Simulation summary

| crystal | space group | system | lab value | theory | remark | result |
|---|---|---|---|---|---|---|
| BaCuSb | P63/mmc | under biaxial strain of +1% in the (10-10) plane | - | DFT (LDA) | - | theoretical band gap 0.00 eV |
| Pd9NiAg2 | P4/mmm | under biaxial strain of -3% in the (001) plane | - | TM | - | mean density of states in a window of roughly ±0.4 eV centred on E_F 1.137 states/eV per atom; degree of spin polarisation around E_F -21.65 % |
| LiNbRhTl | F-43m | - | - | DFT (r2SCAN) | - | E_form -0.23 eV per atom |
| MnCo3Al2 | P-3m1 | uniaxial strain ∥ [0001]: +3%, transverse dimensions constant | - | DFT (r2SCAN) | - | net spin moment 0.75 μB/atom |
| In2SnSTe2 | P3m1 | - | - | r2SCAN+SOC | doubtful: it includes the strain energy of another functional's geometry | E_form -0.36 eV per atom |
| chalcopyrite AgGaTe2 | - | - | band gap 1.32 eV (chalcopyrite, 298 K, direct) | DFT (r2SCAN) | - | theoretical band gap 0.72 eV |
| Cu4CdHgBr8 | Amm2 | - | - | hybrid DFT (HSE06) | - | theoretical lowest direct bandgap 1.889 eV |
| MgPtPd2 | P4/mmm | - | - | hybrid DFT (HSE06) | - | mean density of states in a window of roughly ±0.2 eV centred on E_F 0.628 states/eV per atom; mean Fermi speed 5.027 10⁵ m/s; G_Hill 50.11 GPa; VRH Young's modulus 135.7 GPa; second-order elastic constant C11 193.3 GPa; second-order elastic constant C12 127.6 GPa |
| ordered EuS0.5Te0.5 | P4/mmm | ε_[100] = +1%, uniaxial | - | SevenNet-l3i5 (machine-learned potential) | - | atomic volume 31.0 Å³/atom |
| CoAgCuAl | Pmmm | at the lattice parameters of PtAgCuAl | - | DFT (r2SCAN) | - | ⟨d_NN⟩ 2.640 angstrom; Co-site bond length averaged over the 12 nearest neighbours 2.740 angstrom |
| C4H12Br4FeAs | F-43m | - | - | DFT (r2SCAN) | - | highest spin moment of any atom 3.837 μB |
| Cu4MnTe3Se | Cm | - | - | MACE-MPA-0 (machine-learned potential) | - | E_form -0.15 eV per atom |
| ordered Cs0.5Rb0.5H | P4/mmm | under biaxial strain of -1.2% in the (110) plane | - | DFT-PBEsol | - | lattice strain perpendicular to the (110) planes 0.616 % |
| C13H6F3I2N | P212121 | under 6 GPa | - | HSE06+D3 | - | electron effective mass m* 2.72 m_e |
| Hf3Zr2TiCu6 | Cmm2 | - | - | PET-MAD-S 1.6 (machine-learned potential) | - | E_form -0.14 eV per atom |
| GaSiO3 | P-31m | +2.25% shear strain between [1-100] and [0001] | - | DFT-PBEsol | - | electron effective mass m* 0.39 m_e |
| KReBr6 | R-3 | under biaxial strain of -2% in the (0001) plane | - | OFR2 | - | mean density of states in a window of roughly ±0.2 eV centred on E_F 0.597 states/eV per atom; degree of spin polarisation around E_F 100 %; highest spin moment of any atom 1.647 μB |
| Zr3Ti3Sn2Si | P-62m | - | - | PET-OMat-S (machine-learned potential) | - | second-order elastic constant C44 83.38 GPa; ν_H 0.260; v_L (polycrystal) 5.600 km/s; transverse sound velocity v_t of the polycrystalline aggregate 3.191 km/s; Debye temperature from elastic wave velocities 388.9 K |
| TaRuCoGa | P-42m | - | - | MACE-MPA-0 (machine-learned potential) | - | G_Hill 92.67 GPa; VRH Young's modulus 247.7 GPa; highest Gamma-point phonon wavenumber of the calculated cell 270.5 cm-1; configurational energy (F-43m ordering taken as zero) -1.423 meV/atom; ν_H 0.337; v_L (polycrystal) 5.565 km/s |
| Cs2PbF2Br4 | C2/m | - | - | SCAN+rVV10 | doubtful: it includes the strain energy of another functional's geometry | E_form -1.80 eV per atom |
| CmPd3 | Pm-3m | ε_[110] = +1.5%, uniaxial | - | rVV10 | - | mean density of states in a window of roughly ±0.4 eV centred on E_F 0.537 states/eV per atom; highest spin moment of any atom 6.630 μB |
| α-quartz SiO2 | P3221 | +4.5% shear strain between [0001] and [11-20] | SiO2 (amorphous): electron mass 0.5 m_e (film, tunnelling effective mass, thermally grown thin oxide, Fowler-Nordheim tunnelling) | DFT-PBEsol | doubtful: the differences between the cells may be largely numerical noise or rounding | electron effective mass m* 0.50 m_e |
| AgAlPbO4 | I-4 | - | - | DFT (r2SCAN) | - | ρ 5.816 g cm⁻³; ⟨d_NN⟩ 1.942 angstrom; lattice parameter along the a axis 5.042 angstrom; lattice parameter c 27.36 angstrom; Pb-site bond length averaged over the 4 nearest neighbours 2.093 angstrom |
| Pu4BiP3 | Pm-3m | - | - | DFT-PBEsol | - | second-order elastic constant C44 25.21 GPa; highest spin moment of any atom 4.686 μB; ν_H 0.258; v_L (polycrystal) 3.635 km/s; transverse sound velocity v_t of the polycrystalline aggregate 2.076 km/s; Debye temperature from elastic wave velocities 237.0 K |